Calculated properties

bare β-Ga₂O₃(010), ordered monolayer of the thiol C8H18S (R-SH → RS* + H*, R = octyl, H* on a surface anion), molecules packed at 1.46 per nm², 1 to a cell; rev-vdW-DF2; number of gauche bonds in the tails 0 per cell; mean number of bonds to the surface 2 per molecule; mean bond length from the molecule's S to the surface's Ga 2.39 Å
uncovered (101̄0) surface of hexagonal wurtzite-type ZnO, ordered monolayer of the thiol C11H24S (R-SH → RS* + H*, R = undecyl, H* on a surface anion), molecules packed at 2.98 per nm², 1 to a cell; rev-vdW-DF2 (remark: this kind of calculation missed its lab check; such changes were mostly too negative); change in work function on coating (the step in the vacuum level, with no band bending) -1.15 eV
reaction between adsorbed cyclopentadienyl and an adsorbed oxygen atom on rhodium (100) giving cyclo[CCHCHCHCH] and OH (both adsorbed); optB88-vdW//rev-vdW-DF2 (remark: the same calculation in rev-vdW-DF2 missed its lab check); activation barrier from the separately adsorbed reactants 1.29 eV
(Nb, N) co-substituted perovskite BaZrO₃ (1 Nb on Zr sites and 1 N on O sites per 8 formula units), most favorable arrangement found, cell and ions relaxed, space group P4, referred to pseudo-cubic axes a ≤ b ≤ c; PBEsol on r2SCAN+rVV10 geometries (remark: not checked against measurements); mean Born effective charge of N along a -2.11 e; mean Born effective charge of N along b -2.11 e; mean Born effective charge of N along c -5.61 e
the gas-phase ligand exchange RuOF4 + SiH(CH3)3 → RuH(O)F3 + SiF(CH3)3; ωB97X-D3(BJ); Ru-F distance (reacting bond in the first reactant) 1.83 Å; Ru-F Mayer bond order (reacting bond in the first reactant) 0.83; Hirshfeld charge on the Ru in the first reactant 1.00 e; Si-H distance (reacting bond in the second reactant) 1.49 Å; Si-H Mayer bond order (reacting bond in the second reactant) 0.94; Hirshfeld charge on the Si in the second reactant 0.36 e
reaction Ta(NH3)Cp(CO)* → Ta(NH3)(Cp)* + CO* on N-terminated ε-TaN(10-11); harmonic transition-state theory on rev-vdW-DF2 (remark: this method missed its lab check on barriers); log10 of the forward rate constant in s⁻¹ (200 °C) 4.1; log10 of the forward rate constant in s⁻¹ (300 °C) 5.6; log10 of the forward rate constant in s⁻¹ (400 °C) 6.6; log10 of the backward rate constant in s⁻¹ (300 °C, per site at unit coverages) 12.5
MoO₂Cl₂ adsorbed on Br-terminated Si(100)-(2×1) with one Br per dimer atom, intact molecule, surface coverage 0.85 nm^-2; r2SCAN+rVV10 (remark: at best metastable, as a reacted form is lower in r2SCAN+rVV10); net Bader charge on the adsorbate -0.02 e; vacuum level shift on adsorption 0.32 eV
reaction Ru(acac)2(CO)2* → Ru(acac)2(CO)* + CO* on Al-terminated RuAl(100) precovered with 11.2 H per nm², 1.61 nm² cell, acac: acetylacetonate; harmonic transition-state theory on RPBE//rev-vdW-DF2 (remark: any barrier to entering the layer is left out; may be too fast, as any rise to the separated fragments isn't counted); log10 of the reaction probability per collision from the gas (300 °C, if the layer doesn't block it) 0.0
polar o-phase HfO₂ (Pca21, No. 29) with Se at an anion-site fraction of 3.12%, unstressed, Hf₃₂O₆₂Se₂ simulation cell, uniform polarization switching through a tetragonal intermediate structure; DFT (LDA) (remark: the same calculation in r2SCAN+rVV10 missed its lab check; the tetragonal structure is distorted; real films switch at far lower fields); intrinsic coercive field from the path's steepest slope (forward) 17.9 MV/cm; intrinsic coercive field from the path's steepest slope (backward) 23.5 MV/cm
monoclinic HfO₂ (P2₁/c, monoclinic), La_{Hf}–Ta_{Hf} center, charge 0, atom: O with 1 Ta at 1.96 Å and 2 Hf at 2.13 to 2.18 Å, 2.0 Å from the defect; DFT-r2SCAN; Bader charge of O (ground state) -1.25 e; change in the Bader charge of O (from the perfect crystal) 0.04 e
wurtzite Al0.67Sc0.33N with Hf on 8.33% of the cation sites and C on 8.33% of the anion sites, stress-free, one quasi-random Al28Sc16Hf4C4N44 cell; DFT-r2SCAN (remark: the same calculation in r2SCAN+rVV10 missed its lab check); electromechanical coupling kt² 24.1 %
MgZn₃Se₄ (P4̄3m, cubic), Sb_{Se}, chemically ordered alloy; DD-RSH-CAM; distance from the Sb atom to its nearest neighbour, Se (charge +4) 2.61 Å; displacement of the Sb atom from the lattice site (charge +4) 1.58 Å; distance from the Sb atom to its nearest neighbour, Se (charge +3) 2.66 Å; displacement of the Sb atom from the lattice site (charge +3) 1.18 Å; distance from the Sb atom to its nearest neighbour, Zn (charge +1) 2.60 Å; displacement of the Sb atom from the lattice site (charge +1) 0.66 Å
amorphous In-Ga-Zn oxide (In:Ga:Zn = 4:2:3), Zn atom (bonded to 3 O and 1 H; to 4 O without the defect; 2.13 Å from the defect) at an O vacancy with one H 2.7 Å away (charge -1; as H on metal; the missing O was bonded to 1 In, 1 Ga and 1 Zn; the metals nearest to the vacant site are Zn at 1.8 Å, In at 1.8 Å, In at 2.8 Å, In at 2.9 Å and Ga at 3.1 Å); LAK on r2SCAN geometries (remark: such values missed their lab check; a learned potential made the glass; metals trap two of the electrons, and in HSE06 such forms are almost never as stable as charge +1); quadrupole coupling C_Q of ⁶⁷Zn -46.6 MHz
amorphous In-Ga-Zn-O (In:Ga:Zn = 2:1:3), H atom (neighbours Zn at 1.66 Å (which has 2 O), In at 1.79 Å (5 O); nearest O at 2.62 and 2.64 Å) at an O vacancy with one H 3.0 Å away (charge 0; as H on metal; the missing O was bonded to 2 In and 2 Zn; the metals nearest to the vacant site are In at 1.8 Å, Zn at 2.1 Å, Zn at 2.1 Å, Zn at 2.5 Å and Zn at 3.4 Å); DFT-r2SCAN (remark: not checked against measurements; a learned potential made the glass; the structure isn't a minimum in HSE06; this form is never the stable one in HSE06); isotropic ¹H hyperfine coupling 20.2 MHz; principal ¹H hyperfine value (smallest in size) 18.5 MHz; principal ¹H hyperfine value (middle in size) 18.9 MHz; principal ¹H hyperfine value (largest in size) 23.0 MHz
amorphous In-Ga-Zn-O (In:Ga:Zn = 1:4:1), mean spectrum of 8 random O atoms, melt-quench model no. 6, without defects, 1 eV smearing, energy calibration from the experimental ZnO peak position; r2SCAN with half a core hole (remark: not checked against measurements; a learned potential made the glass); peak cross-section of the O K-edge absorption (the only peak) 1.02 Mb
amorphous In-Ga-Zn-O (In:Ga:Zn = 4:1:1), O atom (bonded to 3 In and 1 Zn; 2.76 Å from the defect) at an O vacancy holding two H (charge +2; as one H on metal and a hydroxyl; the missing O was bonded to 3 In; nearest metals In at 2.1 Å, In at 2.1 Å, In at 2.2 Å, In at 3.0 Å and In at 3.5 Å); DFT-r2SCAN (remark: not checked against measurements; a learned potential made the glass; the structure isn't a minimum in HSE06; without the cell's charged background, about 0.2 eV higher per unit of positive charge; with the core hole its sign may differ); initial-state O 1s binding-energy shift (relative to its element's mean in the defect-free film) 1.14 eV; initial-state O 1s binding-energy shift (relative to the same atom without the defect) 0.53 eV
amorphous phosphosilicate with a 1:8 phosphorus-to-silicon atom ratio (represented by Si₃₂P₄O₇₄), reaction Si-O + H2S → Si-SH + H-O of one molecule with one Si-O bond, 3 typical bonds, averaged; PBE0-D3(BJ) on r2SCAN+rVV10 geometries (remark: barely checked against measurements; the glass is a bond-switching model; probably about 0.2 eV too low, to judge by coupled cluster on molecules); transition-state energy (relative to the free gas and the empty glass) 2.33 eV; activation barrier (from the molecule's lowest state beside the bond) 2.02 eV
gaseous SnH2Cl, name: chlorodihydridotin; binary-encounter-Bethe (BEB) theory on G0W0 levels//ωB97X-D3(BJ) (remark: not checked against measurements); electron energy at the peak of the ionization cross section 58 eV
GaN(0001) surface precovered with 3/4 ML NH₂ and 1/4 ML NH₃ atop Ga, with 7.6 HCl per nm² then adsorbed, 1.05 nm^2 surface supercell; r2SCAN+rVV10 (remark: a rebuilt layer, which a real surface needn't reach; the polar slab has an unscreened field); mean Bader charge (added Cl held by hydrogen bonds alone) -0.78 e
gaseous tin tetraiodide (SnI4), I atom (bonded to Sn; one of 4 alike), isolated molecule; all-electron r2SCAN ΔSCF on r2SCAN+rVV10 geometries; core-level I 3d5/2 binding-energy shift (relative to I bonded to H in gaseous HI) -1.11 eV
the third intermediate in the aqueous cleavage of the Si-N bond of Si(NH2)F2-NHSiH3 (a cluster model of silicon nitride) by water (helped by NH3), 3 further explicit waters, etchant at 1 mol/L, associative path; at this point: adduct; B3LYP-D4/C-PCM; Si-N distance (bond to the leaving group) 1.822 Å
Co(iPr-dad)2 adsorbed on Co/Si-terminated CoSi(100) precovered with 2.6 CH3 per nm², 1.56 nm² cell, iPr-dad: 1,4-diisopropyl-1,4-diazabutadiene; r2SCAN+rVV10//rev-vdW-DF2 (remark: the same calculation in rev-vdW-DF2 missed its lab check on clean surfaces; the energy of spin polarization is rev-vdW-DF2's; the program warned about an electronic state; the slab's lower magnetic state isn't used); adsorption energy (negative if bound) -1.59 eV; change in adsorption energy from the clean surface (positive if weaker) 0.53 eV
a-InGaO (In:Ga = 1:5), Ga atom (bonded to 5 O at 1.91 to 1.98 Å), sample 5, generated by quenching, no defect introduced; LAK on r2SCAN geometries (remark: such values missed their lab check; a learned potential made the glass); quadrupole coupling C_Q of ⁷¹Ga 16.7 MHz
β-Si3N4(0001) with 6.0 NH2 and 6.0 NH per nm², reaction N-H* + SiMe2Cl2 → N-SiMe2Cl* + HCl (first ligand exchange), 1.50 nm² cell; transition-state theory on rev-vdW-DF2//r2SCAN+rVV10 (remark: r2SCAN+rVV10 missed its lab check on barriers); log10 of the rate of crossing the barrier in s⁻¹ (from the gas at 1 Torr, per free site, 100 °C) -5.4; log10 of the rate of crossing the barrier in s⁻¹ (from the gas at 1 Torr, per free site, 200 °C) -4.4; log10 of the rate of crossing the barrier in s⁻¹ (from the gas at 1 Torr, per free site, 300 °C) -3.7; log10 of the rate of crossing the barrier in s⁻¹ (from the gas at 1 Torr, per free site, 400 °C) -3.2; log10 of the rate constant of crossing the barrier in s⁻¹ (from the adsorbed state, 100 °C) 2.0; log10 of the rate constant of crossing the barrier in s⁻¹ (from the adsorbed state, 200 °C) 4.0